Formula; Case; Method; Remark; Energy of the substitutional Pd above the most stable state of Pd there [eV]; Energy of the pair of substitutional Pd and a vacancy on Cu sites above the most stable state of Pd there [eV]
Pd diffusion along the Cu(111)/N-terminated TiN(111) coincidence interface; surface cell ratio 4:3, misorientation 30°, ε1 = -2.4% and ε2 = -2.4% in TiN; r2SCAN; "this method missed its lab check; an idealized interface"; 0.00; 0.25